Simulation summary

hybrid DFT (HSE06) run on TaW2SnS8, atomically thin sheet finished: density of states within about 0.4 eV of the Fermi level = 0.217 states/eV per atom
MS-PBEl run on triclinic NbMoS3Se (space group P1), I at the Se position (ISe), substitution level 1/6 finished: density of states within about 0.4 eV of the Fermi level = 0.462 states/eV per atom